{"compound": "Cu/Mo(110) (single adatom, 1.5% biaxial compression)", "method": "transition-state theory on RPBE with r2SCAN+rVV10's prefactor", "remark": "not checked against measurements", "hopping rate per path in the easiest direction at 25 °C [s⁻¹]": 4.3e+08, "hopping rate per path in the easiest direction at 100 °C [s⁻¹]": 2.1e+09, "hopping rate per path in the easiest direction at 250 °C [s⁻¹]": 1.3e+10, "hopping rate per path in the easiest direction at 400 °C [s⁻¹]": 3.4e+10}
{"compound": "single Mo adatom on the Cu(100) surface whose outermost layer is one-quarter Zr", "method": "transition-state theory on r2SCAN+rVV10", "remark": "not checked against measurements; the adatom is metastable, as it's lower once it enters or rearranges the surface; functionals disagree on its spin; the added element's arrangement is assumed; the prefactor is assumed, and may be tenfold off", "hopping rate per path in the easiest direction at 25 °C [s⁻¹]": 1.5e+07, "hopping rate per path in the easiest direction at 100 °C [s⁻¹]": 2.5e+08, "hopping rate per path in the easiest direction at 250 °C [s⁻¹]": 6.8e+09, "hopping rate per path in the easiest direction at 400 °C [s⁻¹]": 4.5e+10}